Calculated properties

hydroxylated monoclinic HfO2(001), with 7.6 bridging OH per nm², Zr atom (in C8H26N4Zr; bonded to 4 N, and to 2 O of the surface) of reacted Zr(NMe2)4 (turned into C8H26N4Zr (with H2 from the slab, on O)), coverage 0.95 per nm² by HSE06 ΔSCF on r²SCAN+rVV10 geometries (remark: not checked against measurements; other products may be lower; less sure for a transition metal in a compound) → Zr 3d5/2 core-level shift vs. Zr bonded to 4 N in gas-phase Zr(NMe2)4 1.28 eV
α-cristobalite SiO2(101) with 4.9 single silanols per nm², Zr atom (in C12H29O4Zr; bonded to 4 O, and to 2 O of the surface) of reacted Zr(OiPr)4 (turned into C12H29O4Zr (with H from the slab, on O)), coverage 0.61 per nm² by PBEsol ΔSCF on r²SCAN+rVV10 geometries (remark: not checked against measurements; other products may be lower; less sure for a transition metal in a compound) → core-level Zr 3d5/2 binding-energy shift (relative to Zr bonded to 4 O in gaseous Zr(OiPr)4) 0.03 eV
hydroxylated monoclinic ZrO2(-111), with 4.5 bridging OH per nm², surface Zr atom (bonded to 6 O, and to Cl of the adsorbate; 1.7 Å below the adsorbate-free surface's top heavy atom; one of 2 alike) beside intact adsorbed Si(nPr)Cl3, coverage 0.75 per nm² by HSE06 ΔSCF on r²SCAN+rVV10 geometries (remark: its lab check passed, but had no case like this; partly dissociated, with a bond stretched by over 18%; at best metastable, as a reacted form is lower; a bond of the surface opens; less sure for a transition metal in a compound) → Zr 3d5/2 CLS relative to the substrate component 0.23 eV